Calculated properties

r2SCAN+rVV10 predicts that the reaction Zn(tfac)* + F* → Zn vacancy + ZnF(tfac)(g) (tfac = trifluoroacetylacetonate) at a top Zn atom (originally bonded to 5 F) on ZnF2(110) slab (1.65 nm² surface cell) (remark: not checked against measurements) has an energy required for desorption of the etch product of 3.95 eV.

TASK on r2SCAN geometries predicts that InN:C (P63mc, [C] = 2.0×10²¹ cm⁻³, 6.25% of In sites) (periodic array of neutral dopants, undoped r2SCAN lattice, site symmetry m, no SOC) (remark: not checked against measurements; the host is distorted throughout the cell; the mass is rough, as the band is strongly mixed) has a doped-to-undoped band velocity ratio at the Fermi surface, corrected for supercell band folding of 0.83.

DD-PBE0 on HSE06 geometries predicts that the Zn-Zn pair (Zn(Al)–Zn(Al)) in α-alumina in R-3c (charge -1, spin 1/2, about C1 symmetry, nucleus: Zn with 6 O at 1.93 to 2.16 Å, part of the defect, 1.96 Å from the atom with the most spin) (remark: HSE06, which gave the structure, may spread the hole too far; the isotropic part lacks core polarization) has an isotropic hyperfine coupling constant of ⁶⁷Zn of -28.0 MHz and an axial component (A∥ − A_iso)/2 of the ⁶⁷Zn hyperfine tensor of 6.11 MHz.

ωB97X-D3(BJ) predicts that the transition state for the gas-phase ligand-exchange reaction PtCl2(CO)2 + SiF4 → PtClF(CO)2 + SiClF3 (on the singlet surface) has a distance between the Pt and Cl atoms of the bond being broken of 2.63 angstrom, a Mayer bond index of the breaking Pt···Cl bond of 0.33, a distance between the Si and F atoms of the bond being broken of 1.77 angstrom, a Mayer bond index of the breaking Si···F bond of 0.73, a length of the developing platinum–fluorine bond of 2.20 angstrom and a Mayer bond order of the forming Pt-F bond of 0.22.

optB88-vdW//rev-vdW-DF2 predicts that adsorbed AlHI → adsorbed AlH + adsorbed I on θ-CuAl2(101) with Al/Cu termination (remark: the same calculation in rev-vdW-DF2 missed its lab check) has an intrinsic activation energy of the surface step, from the adsorbed reactant of 0.25 eV.

r²SCAN predicts that a Ga atom (bonded to 4 O; 2.63 Å from the defect) at interstitial H (charge -1; as a hydroxyl; nearest metals Zn at 2.5 Å, Ga at 2.5 Å, Zn at 2.5 Å, Ga at 2.6 Å and Ga at 3.0 Å) in a-GaZnO (Ga:Zn = 1:1) (remark: not checked against measurements; a learned potential made the glass; metals trap two of the electrons; includes a lasting rearrangement of the glass; without the cell's charged background, about 0.2 eV higher per unit of positive charge; with the core hole its sign may differ) has a ΔE_B(Ga 1s, initial state) with respect to the pristine-film Ga average of -0.02 eV and a change in the atom's initial-state Ga 1s binding energy on introducing the defect of 0.26 eV.

PBEsol on HSE06 geometries gives the O-O pair (O(i)–O(i)) in cubic yttrium oxide in Ia-3 (charge -1, spin 1/2, about C1 symmetry, nucleus: O with 1 O at 1.46 Å and 3 Y at 2.29 to 2.40 Å, part of the defect, 4.46 Å from the atom with the most spin) (remark: this charge is never the stable one) a ¹⁷O A_iso of -1.34 MHz, an anisotropic part b of the ¹⁷O hyperfine interaction (A∥ = a_iso + 2b) of -1.39 MHz, a ¹⁷O NQCC of -17.6 MHz and a net unpaired spin inside the atomic Voronoi polyhedron of 0.008 electrons.

r²SCAN gives rutile GeO2 (P42/mnm) with F/(F+O) = 3.12% (2.2×10²¹ cm⁻³) (periodic dopants in charge state q = 0, undoped lattice parameters from r2SCAN, w/o SOC) (remark: not checked against measurements) a Fermi energy E_F above the conduction-band minimum (CBM) of 1.540 eV.

r²SCAN gives the P-Li pair (P(N)–Li(Ga)) in wurtzite gallium nitride in P6_3mc (charge -2, C3v symmetry, local vibrational mode: the 2nd highest of 7, mostly of atoms other than the defect's Li, 2-fold degenerate) (remark: may lie within the host's longitudinal optical band) an ω_harm of 760 cm⁻¹.

PBE0-D3(BJ) on r2SCAN+rVV10 geometries predicts that the reaction As-Se + H2 → As-H + H-Se of one molecule with one As-Se bond in amorphous As2Se3 (at one 2.44 Å bond picked for a low transition state, with the attacked As bonded to 3 Se, and the leaving Se to 2 As at an angle of 84° to the bond) (remark: a learned potential made the glass) has a computed band gap at Γ of the host cell before the molecule is added of 2.62 eV, a computed E_g (supercell, Γ, pre-reaction complex) of 2.63 eV, a computed gamma-point energy gap of the simulation cell at the TS geometry of 2.39 eV and a computed supercell band gap at Γ in the product state of 2.63 eV.

r2SCAN+rVV10//rev-vdW-DF2 gives the reaction Al(iPr-amd)I* → AlI* + iPr-amd* on Al/Cu-terminated η2-CuAl(001) (axes b < c < a) (iPr-amd: N,N'-diisopropylacetamidinate) (remark: this method puts whole depositions too far uphill) a reaction energy with each species adsorbed separately of 0.38 eV.

r2SCAN with semicore states predicts that an O atom (bonded to 3 In at 2.05 to 2.12 Å) in amorphous oxide with a metal composition of In:Ga:Zn = 10:1:1 (melt-quench model no. 5, without defects) (remark: such values missed their lab check; a learned potential made the glass) has a ¹⁷O C_Q of 4.27 MHz.

ωB97M-V//ωB97X-D3(BJ) predicts that gaseous SnCl3(hfac) (name: trichloro(hexafluoroacetylacetonato)tin) has a C-centred 2p character of the orbital holding the additional electron in the structurally relaxed anion of 65 %, an O-centred 2p character of the orbital holding the additional electron in the structurally relaxed anion of 25 %, a F-centred 2p character of the orbital holding the additional electron in the structurally relaxed anion of 4 %, an excess-electron MO fraction outside the free atoms' occupied AO shells (optimized anion) of 4 % and a root-mean-square orbital radius r_rms of the excess electron (relaxed anion) of 1.9 angstrom.

PBEsol on r2SCAN geometries gives a Li dopant on a Sc site (Li(Sc)) in AlSc in Pm-3m (Δμ_i ≤ 0 and vacancy E_f ≥ 0 as the only bounds on the rich limits, no limits from other compounds) (remark: not checked against measurements) a solution energy of Li under Sc-rich conditions, relative to bulk Li of 0.53 eV and a solution energy of Li under Al-rich conditions, relative to bulk Li of -0.40 eV.

HSE predicts that ZrO2 (polar orthorhombic, No. 29) doped with Ba and Mo on 3.12% and 3.12% of the cation sites respectively (σ = 0, single SQS configuration, Zr30BaMoO64) (remark: not checked against measurements; uncertain, as one strain is very soft) has a B_H of 157 GPa and a Hill-averaged shear modulus of 83 GPa.

optB86b-vdW on r2SCAN geometries predicts that Sc diffusing by the vacancy mechanism in NiAl (nickel monoaluminide) in Pm-3m (replacing nickel, with a nickel-site vacancy as its partner) (remark: the same calculation in r2SCAN missed its lab check; an upper bound) has a Q at fixed vacancy concentration of 2.34 eV.

transition-state theory with Eckart tunneling on PBE0-D3(BJ)//ωB97X-D3(BJ) gives gas-phase ligand exchange between W(CH3)3Cl3 and Al(CH3)3 to form W(CH3)4Cl2 and Al(CH3)2Cl (remark: not checked against measurements; overstated, as the saddle lies below the reactants) a log10 of the high-pressure-limit rate constant (cm³ molecule⁻¹ s⁻¹) at 100 °C of -12.1, a log10 of the high-pressure-limit rate constant (cm³ molecule⁻¹ s⁻¹) at 200 °C of -13.0, a log10 of the high-pressure-limit rate constant (cm³ molecule⁻¹ s⁻¹) at 300 °C of -13.5 and a log10 of the high-pressure-limit rate constant (cm³ molecule⁻¹ s⁻¹) at 400 °C of -13.8.

r2SCAN+rVV10 predicts that the band of the O-H stretch of OH bonded to Ga and In (one mode per cell) at the reacting site before the step O-HfCl3* + H2O → O-HfCl2(OH)* + HCl (earlier: HfCl4 binds at O-H and loses Cl as HCl) on amorphous InGaZnO4 with 6.9 OH per nm² (1.2 nm² cell) (remark: such values missed their lab check in r2SCAN+rVV10; one small patch, and a learned potential made the glass; other bonds also changed, which the equation doesn't show) has a harmonic vibrational wavenumber ν̃ of 3763 cm⁻¹, an anharmonic wavenumber estimated from a Morse potential of 3578 cm⁻¹ and a harmonic frequency of the deuterated isotopologue (D replacing H) of 2740 cm⁻¹.

PBE0-D3(BJ)//ωB97X-D3(BJ) predicts that the reaction CuI + HN(CH3)2 → Cu(N(CH3)2) + HI in the gas phase (remark: the same calculation in ωB97M-V missed its lab check on transition metals' reaction enthalpies) has a H(products) − H(reactants) at 298 K of 191.8 kJ mol⁻¹.

LAK on r2SCAN geometries gives an O atom (bonded to 1 Ga and 2 Zn; 3.90 Å from the defect) at interstitial H (charge -1; as H on metal; nearest metals Ga at 1.6 Å, Zn at 1.8 Å, Ga at 3.0 Å, Ga at 3.1 Å and Ga at 3.2 Å) in amorphous Ga-Zn oxide (Ga:Zn = 2:1) (remark: such values missed their lab check; a learned potential made the glass; usually not the lowest form at this charge; includes a lasting rearrangement of the glass) a ¹⁷O C_Q of 3.47 MHz.

HSE predicts that Au on Zn's site in wurtzite ZnO in P63mc (in its lowest form at each charge) (remark: not checked against measurements) has a formation energy relative to the unstrained crystal at -1.5% hydrostatic volume strain, defect charge 0 of 98 meV, a formation energy relative to the unstrained crystal at +1.5% hydrostatic volume strain, defect charge 0 of -98 meV, an E_form(ε_biax = +2%) − E_form(ε_biax = 0), (001) plane, q = 0 of -260 meV, an E_form(ε = -1%) − E_form(ε = 0), uniaxial σ ∥ [100], q = 0, lowest-energy orientation of 17 meV and an E_form(ε = +1%) − E_form(ε = 0), uniaxial σ ∥ [100], q = 0, lowest-energy orientation of -69 meV.

r2SCAN with semicore states gives the 12 Zn atoms in amorphous oxide with a metal composition of In:Ga:Zn = 2:3:1 (melt-quench model no. 3, without defects) (remark: such values missed their lab check; a learned potential made the glass) a site-averaged absolute value of C_Q for ⁶⁷Zn (all Zn sites) of 23.5 MHz, an average magnitude of C_Q(⁶⁷Zn) for the 6 Zn atoms bonded to 4 O of 22.7 MHz and an average magnitude of C_Q(⁶⁷Zn) for the 5 Zn atoms bonded to 5 O of 19.1 MHz.

RPBE on r2SCAN geometries gives Ta migration by the vacancy mechanism in Mo3Si in Pm-3n (on Mo's site, paired with a vacancy of Mo) (remark: not checked against measurements) a solute–vacancy binding enthalpy at 0 K (positive when the pair is bound) of 0.15 eV.

PBEsol ΔSCF on r2SCAN+rVV10 geometries gives a surface As atom (bonded to 2 Ga and In, and to Hf of the adsorbate; 0.5 Å below the adsorbate-free surface's top heavy atom) beside intact adsorbed HfCl4 on bare (110) face of In0.5Ga0.5As (θ = 0.69 nm⁻²) (remark: its lab check passed, but had no case like this; the alloy is an ordered stand-in) a XPS chemical shift of As 3d5/2 from the substrate component of 0.20 eV.

optB88-vdW//rev-vdW-DF2 gives the reaction MoO(PhEt)* → Mo(PhEt)* + O* on Mo(321) precovered with 13.2 O per nm² (1.67 nm² cell, PhEt: ethylbenzene) (remark: the same calculation in rev-vdW-DF2 missed its lab check on clean surfaces' barriers; the layer has a lower arrangement that the search missed; the barrier may be too high, as the path starts above the reactants' lowest state; the clean surface was searched harder than the layer; it binds differently on the clean surface) a ΔE_TS relative to the clean surface (gas-phase reference for both) of 1.74 eV.

r²SCAN gives an O atom (bonded to 1 Ga and 2 Zn; 3.92 Å from the defect) at an O vacancy (charge 0; the missing O was bonded to 1 Ga and 3 Zn; nearest metals Zn at 1.6 Å, Zn at 1.7 Å, Ga at 1.8 Å, Zn at 2.3 Å and Zn at 3.5 Å) in a-GaZnO (Ga:Zn = 1:2) (remark: such values missed their lab check; a learned potential made the glass) a ¹⁷O C_Q of 4.65 MHz and a quadrupole asymmetry parameter η of 0.74.

r2SCAN on HSE06 geometries predicts that the H-N pair (H(i)–N(O)) in hexagonal germanium dioxide (charge +1, spin 1/2, about C1 symmetry, nucleus: O with 2 Ge at 1.73 to 1.75 Å, 2.77 Å from the atom with the most spin) (remark: in a test radical the isotropic part was over 25% off the all-electron value) has a ¹⁷O A_iso of -5.89 MHz and an anisotropic part b of the ¹⁷O hyperfine interaction (A∥ = a_iso + 2b) of -6.11 MHz.

GGA-PBEsol predicts that Ga diffusion along the Σ7 (21-30)[0001] symmetric tilt grain boundary in hcp Ru (remark: the same calculation in r2SCAN missed its lab check) has a sum of migration energy along [4-510] and any defect formation energy of 3.68 eV.

binary-encounter-Bethe (BEB) theory on G0W0 levels//ωB97X-D3(BJ) predicts that gaseous MeCH=NH (name: ethanimine) (remark: not checked against measurements) has a ⟨σ_ion v⟩ for Maxwellian electrons at kT_e = 2 eV of 1.3e-16 m³/s, a ⟨σ_ion v⟩ for Maxwellian electrons at kT_e = 3 eV of 1.2e-15 m³/s, a ⟨σ_ion v⟩ for Maxwellian electrons at kT_e = 5 eV of 8.6e-15 m³/s and a ⟨σ_ion v⟩ for Maxwellian electrons at kT_e = 10 eV of 4.9e-14 m³/s.

HSE predicts that the H-Zn pair (H(i)–Zn(Ga)) in β-gallium oxide (charge +1, spin 1/2, on the Ga site with 4 O at a mean 1.84 Å, about C1 symmetry, nucleus: O with 2 Ga at 1.91 to 2.04 Å and 1 Zn at 2.01 Å, with the most spin) has a ¹⁷O principal hyperfine coupling constant (smallest in magnitude) of 46.8 MHz, a ¹⁷O A-tensor eigenvalue of intermediate magnitude of 47.6 MHz, a ¹⁷O principal hyperfine coupling constant (largest in magnitude) of -296 MHz and an A_iso^core(¹⁷O) of 98.6 MHz.

r2SCAN ΔSCF on r2SCAN+rVV10 geometries predicts that a C atom (in C2H6ClSi; bonded to 3 H and Si; one of 2 alike) of reacted SiMe3Cl (split into C2H6ClSi (on C and Si) and CH3 (on Si)) on bare 4H-SiC(11-20) (coverage 0.93 per nm²) (remark: its lab check passed, but had no case like this; other products may be lower) has a C 1s core ionization energy (relative to the vacuum level of the surface with no adsorbate, calibrated using one experimental peak) of 289.96 eV, a XPS chemical shift of C 1s from the substrate component of 2.15 eV, a C 1s CLS in the initial-state approximation, relative to the substrate peak of 0.61 eV and a final-state (screening) contribution to the C 1s binding energy shift from the substrate line of 1.54 eV.

HSE predicts that a Ba dopant on an Al site (Ba(Al)) in ordered In0.125Al0.875N in Cm (chemically ordered alloy, 2a site, 4 N neighbors, mean bond length 1.91 Å) has a distance between Ba and its nearest neighbor N in the +2 charge state of 2.40 angstrom, a Ba off-site displacement, q = +2 of 0.10 angstrom, a distance between Ba and its nearest neighbor N in the 0 charge state of 2.41 angstrom, a Ba off-site displacement, q = 0 of 0.16 angstrom, a distance between Ba and its nearest neighbor N in the -1 charge state of 2.41 angstrom and a Ba off-site displacement, q = -1 of 0.12 angstrom.